Pb6SSe3Te2 (space group Pmm2) | LC-ωPBE | computed band-gap energy 5.01 eV
Ta3Cu (space group Cmmm) | LDA | computed band-gap energy 0.00 eV
Cu2GaAlSe4 (space group I-4), applied [110]–[001] shear of +1.8% | r2SCAN+D3(BJ) | computed band-gap energy 1.05 eV; vs experiment: unstrained CuAl0.5Ga0.5Se2 (alloy): band gap = 2.21 eV (single crystal, 10 K, from A exciton series, wavelength-modulated reflectivity)
Mg2Hg4Se5Te (space group P3m1) | HISS | computed band-gap energy 0.39 eV
Zn2Sb2O7 (space group C2/c), at the lattice parameters of Zn2V2O7 | PBEsol (remark: doubtful: two programs disagree under PBEsol) | computed band-gap energy 0.73 eV
Sr2AgAuO4 (space group C2/m) | LDA | computed band-gap energy 0.62 eV
NaLaO2 (space group R3m) | PBEsol | computed band-gap energy 3.46 eV
Na3SbSe4 (space group I-42m) | TASK | computed band-gap energy 2.64 eV
Mg2SeTe (space group R3m) | HSE06 | computed band-gap energy 2.60 eV
CaCu4P2 (space group R-3m), on the lattice of CaCu4As2 | SOGGA | computed band-gap energy 0.00 eV
Ca6Se3S2 (space group C2/m) | SCAN0 | computed band-gap energy 1.68 eV
Ti4CO (space group P2/m) | PBEsol+DMFT | computed band-gap energy 0.00 eV